DFT results

Calculations on NiAg<sub>2</sub>In<sub>3</sub> (#156) with r2SCAN meta-GGA yield an E<sub>f</sub> of 0.14 eV per atom.
With DFT (PBEsol), we obtain for Sr3Pb5O8 (I4mm) (on the lattice of Ba3Pb5O8) an energy at which optical absorption first reaches 10 per micrometre of 2.328 eV, a reflectivity at 589 nm of 27.39 %, a RI at 589 nm of 3.187, an Im(ñ) at 589 nm of 0.160, a RI at 193 nm of 1.473 and an Im(ñ) at 193 nm of 1.503.
With MACE-MPA-0 (machine-learned potential), we obtain for Ru<sub>2</sub>Ag<sub>2</sub>Co (#160) a VRH shear modulus G of 62.25 GPa, an E<sub>Hill</sub> of 164.2 GPa, an elastic stiffness constant C<sub>11</sub> of 319.1 GPa, an elastic stiffness constant C<sub>12</sub> of 117.9 GPa, an elastic stiffness constant C<sub>13</sub> of 78.62 GPa and an elastic stiffness constant C<sub>33</sub> of 212.2 GPa.
Calculations on CsYMnCl<sub>6</sub> (#163) with BLYP (remark: doubtful) yield a directional harmonic mean hole mass ⟨1/m<sub>h</sub>*⟩⁻¹ of 4.945 m₀.
With HSE06 hybrid DFT, we obtain for MnCoF6 (R-3) (remark: not the ground state) a total magnetic moment per atom of 0.75 Bohr magnetons per atom.
With r2SCAN+D3(BJ), we obtain for Mo<sub>3</sub>NbSe<sub>8</sub> (#187) a N(E) within ~0.4 eV of E<sub>F</sub> of 0.221 states/eV per atom.
Calculations on C<sub>5</sub>FeO<sub>5</sub> (#15) with r2SCAN meta-GGA yield an electron effective mass of 3.73 m₀.
Calculations on Ag4Cl2IBr (Ama2) with PET-MAD-S 1.6 (machine-learned potential) yield a θ<sub>D</sub>^el of 93.85 K.